First-principles data

We ran PBEsol on SrGa2ZrO6 (R32) (on the lattice of SrAl2ZrO6) and found that its mean distance to the nearest neighbour is 1.958 Å and its mean distance from the Ga site to its 6 nearest neighbours is 1.917 Å.
We ran LDA on a two-dimensional (2D) nanosheet of MoWTaS6 and found that its mean distance to the nearest neighbour is 2.386 Å, its height between the outermost atoms is 3.105 Å, its lattice constant a is 3.188 Å, its lattice constant b is 16.55 Å and its mean distance from the Ta site to its 6 nearest neighbours is 2.425 Å.
We ran PBEsol on ordered Sc0.25Ga0.25Al0.5N (P-42m) (sheared by +2.25% between the [001] and [100] axes) and found that its mean distance to the nearest neighbour is 1.933 Å, its shortest distance from Sc to its first shell of neighbours is 2.046 Å and its longest distance from Sc to its first shell of neighbours is 2.058 Å.
We ran PBE+D3(BJ) on ordered W0.75Mo0.25SeTe (Pmm2) (+2% [001] uniaxial strain, lateral dimensions fixed) and found that its mean distance to the nearest neighbour is 2.603 Å, its shortest distance from Mo to its first shell of neighbours is 2.549 Å and its longest distance from Mo to its first shell of neighbours is 2.732 Å.
When ZrYbS2F2 (P4mm) (at the lattice parameters of EuZrS2F2) is calculated with PBEsol, the mean distance to the nearest neighbour is 2.476 Å and the mean distance from the Yb site to its 9 nearest neighbours is 2.663 Å.
When a sheet of BiCl3 is calculated with PBE, the mean distance to the nearest neighbour is 2.752 Å, the height between the outermost atoms is 3.134 Å, the lattice constant a is 7.120 Å and the mean distance from the Bi site to its 6 nearest neighbours is 2.752 Å.
When W2Si3C5 (I-4m2) ((001) plane strained biaxially by -3%, remaining dimensions unchanged) is calculated with r2SCAN, the mean distance to the nearest neighbour is 1.886 Å, the shortest distance from W to its first shell of neighbours is 1.960 Å and the longest distance from W to its first shell of neighbours is 2.041 Å.
When a two-dimensional (2D) nanosheet of SnTiSe4 (ε_biax = +2.4% in plane) is calculated with PBE, the mean distance to the nearest neighbour is 2.632 Å, the height between the outermost atoms is 3.083 Å, the shortest distance from Sn to its first shell of neighbours is 2.738 Å and the longest distance from Sn to its first shell of neighbours is 2.804 Å.
When AgAsO3 (C2/c) (+5.4% shear strain between [100] and [010]) is calculated with PBE, the mean distance to the nearest neighbour is 1.808 Å, the shortest distance from O to its first shell of neighbours is 1.665 Å and the longest distance from O to its first shell of neighbours is 1.812 Å.
We ran PBEsol on ordered In0.5Ga0.25Al0.25As (Pmm2) (at the lattice parameters of In2GaAlSb4) and found that its mean distance to the nearest neighbour is 2.707 Å and its mean distance from the As site to its 4 nearest neighbours is 2.741 Å.
We ran PBE on BiY2SbO7 (Imma) (sheared by +3.6% between the [001] and [010] axes) and found that its mean distance to the nearest neighbour is 2.129 Å, its shortest distance from Sb to its first shell of neighbours is 1.987 Å and its longest distance from Sb to its first shell of neighbours is 2.014 Å.
When NiPtSi2 (Pmc2_1) ((001) plane strained biaxially by -2.25%, remaining dimensions unchanged) is calculated with PBE, the mean distance to the nearest neighbour is 2.305 Å, the shortest distance from Si to its first shell of neighbours is 2.274 Å and the longest distance from Si to its first shell of neighbours is 2.718 Å.